DFT results

hydroxylated monoclinic HfO2(-111), with 2.3 terminal OH and 2.3 bridging OH per nm², surface Hf atom (bonded to 6 O, and to N of the adsorbate; 1.5 Å below the adsorbate-free surface's top heavy atom) beside the adsorbed product of the step O-Ta(NtBu)(NEt2)2* + H2O → O-Ta(NtBu)(NEt2)(OH)* + HNEt2 (earlier: Ta(NtBu)(NEt2)3 binds at O-H and loses NEt2 as HNEt2), coverage 0.76 per nm² | r²SCAN+rVV10 (remark: the product may have lower forms) | shortest bond length Hf-O 2.03 Å | longest bond length Hf-O 2.25 Å | bond length Hf-N (to the adsorbate) 2.23 Å